- tetragonal CaYZn (space group I4mm): LDA+SOC calculated band gap 0.00 eV
- V3C4 (space group Immm), on the lattice of V3B4: HSE06 DOS within ~0.2 eV of E_F 0.354 states/eV per atom
- monoclinic Ca₂Zn₂SiGe (space group C2/m): PET-OMat-S (machine-learned potential) ΔE_f -0.49 eV per atom
- rhombohedral InGa₂B₂Sb₅ (space group R3m): SCAN+rVV10 ΔE_f 0.28 eV per atom